{"compound": "orthorhombic Li₅ReN₄(010) surface", "space_group": "Pmmn", "system": "d_slab = 6.7 Å", "method": "HSE06", "theoretical smallest valence-to-conduction band gap at the same k-point [eV]": 3.361}
{"compound": "LuHOSe", "space_group": "P21/m", "method": "N12-SX", "theoretical smallest valence-to-conduction band gap at the same k-point [eV]": 3.717}